Calculated properties

an NbOI2-type monolayer of NbOBr2, at -2% strain along the halogen-bridged axis with the other axis held, in a form with the cell's two metals shifted opposite ways, on the polar form's lattice by r2SCAN+rVV10 (remark: not checked against measurements) -> total energy with respect to the polar structure 8.51 meV per 8-atom cell